dielectric-dependent r²SCAN hybrid on r²SCAN geometries predicts that Cr on Si's site at the Si core of the Lomer edge dislocation in SiC (F-43m) (Burgers vector 1/2⟨110⟩, line along ⟨110⟩, glide plane (001), core structure: 5/7 ring, one defect per 12.3 Å of line) (remark: the same calculation in r2SCAN missed its lab check in Si; the crystal between the cell's cores is strongly sheared) has a binding energy to the dislocation (positive if they attract, charge 0) of 0.75 eV.

dielectric-dependent r²SCAN hybrid on r²SCAN geometries predicts that interstitial Ni at the perfect screw dislocation in Si (Fd-3m, cubic) (Burgers vector 1/2⟨110⟩, line along ⟨110⟩, core structure: glide set, reconstructed with a double period, one defect per 15.4 Å of line) (remark: the same calculation in r2SCAN missed its lab check) has a binding energy to the dislocation (positive if they attract, charge 0) of 0.70 eV.

r²SCAN gives the In vacancy at the In core of the 30° Shockley partial in InP (F-43m, cubic) (Burgers vector 1/6⟨112⟩, line along ⟨110⟩, glide plane (111), core structure: glide set, with its core atoms paired along the line, one defect per 16.7 Å of line) (remark: this method missed its lab check in Si; the core shifts or is rebuilt, so it depends on the defects' spacing; a neighbour fills the vacancy at the core or in the bulk) a binding energy to the dislocation (positive if they attract, charge 0) of 1.96 eV.